tetragonal P42/nmc Hf₀.₅Zr₀.₅O₂ with Er substituting 12.5% of the cation sites and charge-compensating vacancies on 3.12% of the O sites, fully relaxed, single Hf₁₄Zr₁₄Er₄O₆₂ SQS; r2SCAN+rVV10 (remark: not checked against measurements); ⟨ε∞⟩: 4.81
the gas-phase ion-pair formation e⁻ + HfCpH2 → HfH2⁺ + Cp⁻ + e⁻; r2SCAN-D4//ωB97X-D3(BJ) (remark: not checked against measurements); 0 K thermochemical threshold energy: 10.10 eV
wurtzite GaN with 4.17% Dy on the cation sublattice, fully relaxed, single Ga₄₆Dy₂N₄₈ SQS; DFT (LDA) (remark: not checked against measurements); kt²: 2.2 %
an extra Al atom in amorphous SrTiO3, Fermi level at mid-gap; r2SCAN+rVV10 on r2SCAN geometries (remark: not checked against measurements; a learned potential made the glass); stable charge state q: 3 e
H atom adsorbed on the clean Re(0001) surface, coverage of 0.95 nm⁻²; RPBE; closest bonding distance of adsorbate H to surface Re: 1.95 Å
amorphous InGaZnO4 of low density (5.24 g/cm³), Zn atom (bonded to 3 O; to 4 O without the defect; 2.61 Å from the defect) at an O vacancy (charge 0; the missing O was bonded to 1 Ga and 3 Zn; nearest metals Ga at 1.6 Å, Zn at 1.7 Å, Zn at 2.5 Å, Zn at 2.6 Å and Zn at 3.7 Å); LAK on r2SCAN geometries (remark: such values missed their lab check; a learned potential made the glass); nuclear quadrupole coupling constant C_Q of ⁶⁷Zn: -46.9 MHz
Bi substituting for Al at the Σ7 (321)[-111] symmetric tilt grain boundary in fcc Al, one Bi atom per 0.30 nm² of GB area, tension normal to the GB at 0 K, lateral lattice parameters fixed, 52-site bicrystal, minimum width 4.9 Å, GB spacing 14 Å; DFT-r2SCAN (remark: a rearranged structure's, as it gave way in part first, so it may depend much on the loading steps); mean lateral stress (at the highest normal stress, tension positive): 3.7 GPa; shear stress on the boundary plane (at the highest normal stress): 0.0 GPa
polar o-HfO₂ with 6.25% of the cations replaced by Ce, ε = +3% (biaxial), (111) film, Hf₃₀Ce₂O₆₄ SQS supercell, uniform P reversal along the tetragonal-mediated path; DFT-r2SCAN (remark: not checked against measurements; the tetragonal structure is distorted); energy barrier to polarisation reversal, ΔEb: 26.8 meV per formula unit; ΔE between final and initial polarization states, E_final − E_initial, with dopants kept on their original sites: -5.8 meV per formula unit; Ps = ΔP/2 along the c axis: 38.0 μC cm⁻²
SiHCH₃ adsorbate on Cu(111); rev-vdW-DF2 (remark: this method missed its lab check); formation energy E_f with respect to gaseous CH₄, SiH₄ and H₂: -0.10 eV
gas-phase ZrCl₄⁺ production via e⁻ + ZrCl₄(OH₂) → ZrCl₄⁺ + H₂O + 2e⁻; r2SCAN-D4//ωB97X-D3(BJ) (remark: not checked against measurements); 0 K thermochemical threshold energy: 11.68 eV
Mo(NH₃)(CO)₂* → Mo(NH₃)(CO)* + CO* on the Mo/N-terminated β-Mo₂N(001) surface; RPBE//rev-vdW-DF2 (remark: this method puts whole depositions too far uphill; the surface itself rearranges); reaction energy with each species adsorbed separately: 0.51 eV
S substituting for Al at the Σ5 (310)[001] symmetric tilt grain boundary in NiAl with the CsCl structure, 0.78 nm² per solute atom; RPBE (remark: not checked against measurements); min E_seg vs. substitutional solute in bulk NiAl (E_seg < 0: segregation favored): -1.41 eV
gas-phase dissociation Si(vinyl)F3 → Si(vinyl)F2 + F; PBE0-D3(BJ)//ωB97X-D3(BJ) (remark: not checked against measurements); bond dissociation energy (BDE) at 0 K: 6.74 eV
polar orthorhombic (Pca21) HfO2 with Si on 6.25% of the cation sites, clamped to the polar phase's (111) plane at -2% biaxial strain, in its own lowest orientation, one quasi-random Hf30Si2O64 cell; DFT-r2SCAN (remark: not checked against measurements); energy relative to the polar o-phase (Pca2_1) film: -1.3 meV per formula unit
substitutional Sb at a top-layer Si site of Co/Si-terminated CoSi(100); r2SCAN+rVV10 on rescaled rev-vdW-DF2 geometries (remark: the same calculation in rev-vdW-DF2 missed its lab check on pure metals; the slab may have a lower magnetic state); ΔE_seg (this site minus the equivalent site at 4.4 Å depth): -2.99 eV
hydroxylated α-Al₂O₃(0001) surface with 15.3 bridging OH groups per nm², C atom (in C3H8AlO2; bonded to H, O and 2 C) of the adsorbed product of the step O-AlMe(OiPr)* + H2O → O-Al(OH)(OiPr)* + CH4 (earlier: AlMe2(OiPr) monomer binds at O-H and loses Me as CH4), surface coverage 0.73 nm⁻²; r2SCAN ΔSCF on r2SCAN+rVV10 geometries (remark: not checked against measurements; the product may have lower forms); ΔEB(C 1s) relative to C bound to H, O and 2 C in the free Me2Al(OiPr) molecule: -1.38 eV; initial-state part of the C 1s shift (relative to C bonded to H, O and 2 C in gaseous AlMe2(OiPr)): -0.63 eV; final-state (screening) part of the C 1s shift (relative to C bonded to H, O and 2 C in gaseous AlMe2(OiPr)): -0.75 eV
Zr (P6₃/mmc), one oxygen atom captured by a single vacancy, oxygen uptake from H₂O with H₂ evolution, at a site bordered by 5 Zr, counting the cost of creating the vacancy; DFT-r2SCAN (remark: not checked against measurements; a site further from the vacancy may bind it more); heat of solution without zero-point correction: -1.24 eV; E_sol (with ZPE): -1.47 eV
In3 Ni2 (P-3m1), (10-11) single crystal, transport along [-12-10], fully diffuse surface scattering (p = 0); r2SCAN + a Boltzmann size-effect model (remark: not checked against measurements; its bulk resistivity comes from a calculation that missed its lab check); 295 K resistivity of a 5 nm-thick film: 18.7 μΩ·cm; 295 K resistivity of a 10 nm-thick film: 12.9 μΩ·cm; 295 K resistivity of a 20 nm-thick film: 9.71 μΩ·cm
amorphous HfO2 with 6.7 OH per nm², reaction O-H* + Hf(MeCp)2Me(OMe) → O-Hf(MeCp)2Me* + MeOH (Hf(MeCp)2Me(OMe) = methoxo(methyl)bis(methylcyclopentadienyl)hafnium) at a full inhibitor layer of acetylacetone (enol) (bound by Hacac + OH* → C5H7O2* + H2O; 3.3 per nm²), 1.19 nm² cell, gas at 10 Pa; transition-state theory on HSE06-D3(BJ)//r2SCAN+rVV10 (remark: not checked against measurements; a higher saddle may lie on the way; a lower path may exist; a spectator ligand has slipped on or left its metal; a surface atom is drawn up, over an unknown barrier; an unconfirmed saddle; one patch of a glass that a learned potential made; with estimated vibrations); log10[k(250 °C)/s⁻¹] for the adsorbed precursor state reacting: -21.0
Al replacing Ni at the coincidence interface between NiAl(110) and Ru(0001), substituting for Ni 1.3 Å from the interface plane, one antisite atom per 0.93 nm², matched at 8:15 surface cells, rotated by 30°, Ru strained by -0.2% and -2.2%; DFT-r2SCAN (remark: not checked against measurements; an idealized interface, with no sites tried inside the Ru); segregation energy relative to a substitutional site in bulk NiAl (negative = favorable segregation): -1.10 eV
the gas-phase dissociation SiCl2 → SiCl + Cl; CCSD(T)//ωB97X-D3(BJ) (remark: not checked against measurements); bond dissociation energy (BDE) at 0 K: 4.41 eV
gas-phase dissociative ionization e⁻ + Zn(OiPr) → Zn + OiPr⁺ (rearranged) + 2 e⁻; r2SCAN-D4//ωB97X-D3(BJ) (remark: not checked against measurements); 0 K thermochemical threshold energy: 7.04 eV
elementary step SiFI3* + * → SiI3* + F* on TaSi2(10-12) with Si termination; optB88-vdW//rev-vdW-DF2 (remark: the same calculation in rev-vdW-DF2 missed its lab check; the path may rise further; only an estimate, as no saddle converged; further bonds break past the saddle); reaction barrier measured from the adsorbed reactant: 0.44 eV; ETS − E(gas-phase reactant): -0.34 eV
In₂O₃ in the amorphous phase, O atom (bonded to 3 In; 2.65 Å from the defect) at an O vacancy holding one H (charge -1; as H on metal; the missing O was bonded to 3 In; nearest metals In at 1.8 Å, In at 1.9 Å, In at 2.2 Å, In at 3.5 Å and In at 3.5 Å); DFT-r2SCAN (remark: such values missed their lab check; a learned potential made the glass; it may ionize in a larger cell; metals trap two of the electrons, and in HSE06 such forms are almost never as stable as charge +1); ¹⁷O C_Q: 3.80 MHz; electric field gradient asymmetry parameter: 0.30
a vacancy of N at the 180° domain wall on (11-20) in wurtzite AlN, the armchair inversion boundary, charge +1, one defect per 107 Å² of wall, wall moving held flat; HSE06 on r2SCAN+rVV10 geometries (remark: not checked against measurements; uncorrected for its images' field, which can attract the wall); domain-wall step barrier through the defect, easier direction: 1.813 eV; energy barrier for the DW to step through the point defect, hard direction of motion: 1.814 eV; overall activation energy for the domain wall to cross the defect, easier direction: 2.236 eV; overall DW propagation barrier across the defect site (harder direction): 2.264 eV
hydrogenated amorphous silicon carbon nitride (SiCN:H) with 39 at.% H (model composition Si₃₆N₂₂C₂₈H₅₄), reaction Si-H + HF → Si-F + H2 of one molecule with one Si-H bond, at one 1.5 Å bond picked as typical, with the attacked Si bonded to 1 H, 1 N and 2 C, and the leaving H to 1 Si, before the molecule comes; r2SCAN+rVV10 (remark: the glass is a bond-switching model); Bader charge on the attacked Si atom: 2.82 e; Bader charge on the leaving H atom: -0.69 e
the gas-phase reaction AlMe2(CH2SiMe3) → AlMe2 + CH2SiMe3; a collision-limit estimate on ωB97M-V//PBE0-D3(BJ) (remark: not checked against measurements); log10 k∞ (s⁻¹), upper bound, 200 °C: -20.4; log10 k∞ (s⁻¹), upper bound, 300 °C: -13.3; log10 k∞ (s⁻¹), upper bound, 400 °C: -8.4
wurtzite GaN with 33.3% Lu on the cation sublattice, (0001) film, biaxial strain ε = -1%, one quasi-random cation arrangement in a Ga₃₂Lu₁₆N₄₈ cell; r2SCAN+rVV10 (remark: not checked against measurements); a lattice parameter: 3.324 Å; unit-cell parameter c: 5.318 Å
TiSi2 (Fddd), free-standing 2.98 nm thick (001) film, with a the shortest axis and c the longest, 14 atomic layers; RPBE on rescaled r2SCAN geometries; N(EF): 0.423 states/(eV atom)
O-deficient site (V_O) with added F close to the a-Al₂O₃/a-InGaZnO₄ interface, 1.5 angstroms inside the InGaZnO₄ (amorphous) from interface 1; HISS (remark: one site in one model; shallow levels aren't counted); most stable charge state over the full EF range of the a-InGaZnO₄ bandgap: 1 e
Pd at the coincidence interface of Cu(111) with Ru(0001), one solute atom per 0.72 nm², matched at 13:12 surface cells, rotated by 16.1°, Ru strained by -2.7% and -2.7%; DFT-PBEsol (remark: not checked against measurements; an idealized interface, with no sites tried inside the Ru); minimum segregation energy over all sites, relative to a substitutional site in bulk Cu (negative if bound): 0.03 eV
gamma-ZrH; RPBE//rev-vdW-DF2 (remark: not checked against measurements); ΔfH at T = 298 K, harmonic, referenced to Zr(s) + H₂(g) at p(H₂) = 1 bar: -0.340 eV atom⁻¹